Calculations on a free-standing HfO$_2$ slab (parent phase: tetragonal P42/nmc, orientation: (001), cation layers: 6) (Miller indices referred to a 3.6 × 3.6 × 5.2 Å cell, 2 HCl adsorbed per 25 Å² surface cell on each side) with r2SCAN+rVV10 (remark: not checked against measurements; sensitive to the arrangement of H) yield an absolute vacuum-level difference between the two surfaces of 0.01 eV and a ΔIP vs. bare film (bulk VBM reference, mean of both surfaces) of 0.88 eV.